Q: What does rev-vdW-DF2 give for CH₂OH(ads) on Ir(111) precovered with cyclopentadienyl (Cp) groups at 1.9 per nm² (simulation cell of 1.61 nm² in the surface plane) (remark: the layer has a lower arrangement that the search missed)?
A: The shortest bond from adsorbate C to surface Ir is 2.08 Å, the shortest bond from adsorbate O to surface Ir is 2.35 Å, the C-H bond length within the adsorbate is 1.10 Å, the C-O bond length within the adsorbate is 1.48 Å and the O-H bond length within the adsorbate is 0.99 Å.